compound  space group  system  functional  remark  result
SnHfTe4  P-3m1, no. 164  P = 4 GPa  r2SCAN+rVV10  -  density of electronic states g(E) within roughly 0.4 eV on either side of the Fermi level 0.309 states/eV per atom
BaIn2SnO6  R-3  on the lattice of SrIn2SnO6  HSE06 hybrid DFT  -  CBM effective mass 0.35 m_0
silicon disulfide  P-3m1, no. 164  keeping the SiSe2 lattice  r2SCAN+D3(BJ)  -  average nearest-neighbor distance 2.375 Å; average of the 3 shortest interatomic distances from the S site 2.375 Å
CaMgTi4O10  Amm2  -0.5% uniaxial strain along [001]  DFT (PBEsol)  doubtful  CBM effective mass 1.24 m_0